With r2SCAN, we obtain for ReCu3As2Se2 (Cmm2) a net magnetization of 0.0 μ_B/atom.